* tetragonal Ta4C3 in P4_122, (210)-oriented surface: r2SCAN surface energy 2.67 J m-2